Computed values

Task: estimate the RPBE on rev-vdW-DF2 geometries result for one lead atom on an unsupported 1H-NbS2 monolayer with a pair of sulfur vacancies stacked directly above one another in the two faces (remark: the same calculation in r2SCAN+rVV10 missed its lab check).
Answer: transition-state energy relative to the isolated atom, for passage through the sheet -0.69 eV and energy change from an adatom on the pristine sheet to the transition state for crossing the sheet 2.65 eV

Task: estimate the RPBE on r2SCAN+rVV10 geometries result for one Re atom on a free-standing 1H-MoS2 monolayer with an S tetravacancy, two adjacent sites vacant in both the top and bottom faces (remark: the same calculation in r2SCAN+rVV10 missed its lab check).
Answer: transition-state energy relative to the isolated atom, for passage through the sheet -2.75 eV

Q: What does r2SCAN+rVV10 give for atomic hydrogen (one atom) on a freestanding monolayer h-BN nanosheet with a single B-site vacancy (remark: r2SCAN+rVV10 missed the one such barrier measured; the top is no saddle, but the path's highest minimum)?
A: The energy of the penetration transition state with respect to the isolated atom is -5.06 eV, the energy relative to ½ H2 at the transition state for passing through is -2.73 eV and the energy at the highest point of the path through the sheet, relative to an adatom on the pristine sheet is -4.99 eV.

Q: What does rev-vdW-DF2 on r2SCAN+rVV10 geometries give for single P atom on free-standing 1H-WS2 (monolayer), two S vacancies, one per face, at the shortest possible distance (remark: r2SCAN+rVV10 missed the one such barrier measured; bonds of the sheet break open; partly strain, at r2SCAN+rVV10's lattice constant)?
A: The energy of the penetration transition state with respect to the isolated atom is -1.96 eV and the energy at the highest point of the path through the sheet, relative to an adatom on the pristine sheet is -1.20 eV.